Simulation summary

## rhombohedral TlPrTe2 (space group R-3m)
HSE06 hybrid DFT results
remark: 4f levels left out
calculated energy band gap: 1.10 eV

## rhombohedral La2TeI2 (space group R-3m)
optB86b-vdW results
calculated energy band gap: 0.00 eV